First-principles data

compound; theory; r(Sc–H) for the bond formed in the first product [Å]; Sc-H Mayer BO (bond formed, product 1); net atomic charge of Sc in the first product by Hirshfeld partitioning [e]; B-Br distance (new bond, second product) [Å]; Mayer bond order of the new B-Br bond in the second product; Hirshfeld atomic charge of B in the second reaction product [e]
the gas-phase ligand exchange ScBr3 + BH3 → ScHBr2 + BH2Br; ωB97X-D3(BJ); 1.78; 0.97; 0.65; 1.89; 1.34; 0.15